According to HSE06 + SOC, the In0.4375Al0.5Ga0.0625P/GaAs heterojunction (substrate: GaAs(110)) has an electron barrier from the first layer into the second of -0.188 eV.

According to HSE06 + SOC, the Al0.375Ga0.625As0.25Sb0.75/In0.25Al0.75As0.25Sb0.75 heterojunction (substrate: InAs(001)) has an electron barrier from the first layer into the second of 0.349 eV and a calculated first layer's gap of 0.948 eV.

At the HSE06 + SOC level, the GaP1−xSbx (x = 0.6875)/AlP1−xSbx (x = 0.625) heterojunction (substrate: InP(001)) shows an electron barrier from the first layer into the second of 0.024 eV and a calculated first layer's gap of 0.926 eV.

At the HSE06 + SOC level, InP/In0.3125Al0.6875P0.5625Sb0.4375 on InP(001) (remark: the electron barrier from the first layer into the second and hole barrier from the first layer into the second missed their lab checks) shows an electron barrier from the first layer into the second of 0.608 eV.

According to HSE06 + SOC, the InxAl1−xP (x = 0.5)/In0.0625Al0.9375As0.9375P0.0625 heterojunction (substrate: GaAs(110)) has an electron barrier from the first layer into the second of -0.070 eV.

At the HSE06 + SOC level, In0.875Ga0.125As0.25P0.75/In0.25Al0.75P0.625Sb0.375 on InP(001) (remark: the electron barrier from the first layer into the second and hole barrier from the first layer into the second missed their lab checks) shows an electron barrier from the first layer into the second of 0.600 eV.

At the HSE06 + SOC level, the Si1−xSnx (x = 0.09375)/Si1−xGex (x = 0.40625) heterojunction (substrate: Si0.25Ge0.75(001)) (remark: the electron barrier from the first layer into the second missed its lab check) shows an electron barrier from the first layer into the second of 0.124 eV, a hole barrier from the first layer into the second of -0.142 eV and a calculated first layer's gap of 0.804 eV.

At the HSE06 + SOC level, In0.5Al0.5As0.0625P0.9375/GaAs on GaAs(110) shows an electron barrier from the first layer into the second of -0.192 eV.